First-principles data

- wurtzite gallium nitride (P6<sub>3</sub>mc, #186), Pt<sub>Ga</sub> center, charge +1, spin 1, about Cs symmetry, nucleus: Ga with 4 N at 1.94 to 1.95 Å, 3.28 Å from the atom with the most spin, mean of 2 alike: HSE06 (remark: the ground state is unsure) nuclear quadrupole coupling constant (NQCC) of gallium-69 6.00 MHz, η 0.87, net unpaired spin inside the atomic Voronoi polyhedron 0.006 electrons, s-orbital spin population in the atom's PAW sphere -0.001 electrons, PAW-sphere p spin population of the atom -0.001 electrons, integrated d spin density inside the atomic PAW sphere 0.007 electrons